amorphous SiO2 with 4.1 OH per nm², RuO4 adsorbed on a full inhibitor layer of 1,2,4-triazole (bound by triazole + OH* → C2H2N3* + H2O; 3.4 per nm²), 1.45 nm² cell, gas at 10 Pa; transition-state theory on HSE06-D3(BJ)//r²SCAN+rVV10 (remark: not checked against measurements; one patch of a glass that a learned potential made; the slab has a lower form; with estimated vibrations); log10 of the equilibrium site occupancy (fraction of sites) by the intact molecule at 250 °C, neglecting reactions -7.4